Calculated properties

When an In atom (bonded to 5 O; 2.70 Å from the defect) at interstitial H (charge -1; as H on metal; nearest metals Ga at 1.6 Å, Ga at 2.5 Å, In at 2.7 Å, Ga at 3.2 Å and Ga at 3.8 Å) in InGaZnO<sub>4</sub> (amorphous, low density, 5.24 g/cm³) is calculated with HSE06 on r2SCAN geometries (remark: such values missed their lab check, which had only other elements; a learned potential made the glass; usually not the lowest form at this charge), the quadrupole coupling C_Q of ¹¹⁵In is 143 MHz.
When an In atom (bonded to 5 O; 3.16 Å from the defect) at an O vacancy holding two H (charge +2; as one H on metal and a hydroxyl; the missing O was bonded to 3 In; nearest metals In at 1.8 Å, In at 2.2 Å, In at 2.3 Å, In at 3.7 Å and In at 3.7 Å) in amorphous oxide of In and Ga in the atomic ratio 3:1 is calculated with HSE06 on r2SCAN geometries (remark: such values missed their lab check, which had only other elements; a learned potential made the glass), the quadrupole coupling C_Q of ¹¹⁵In is -442 MHz.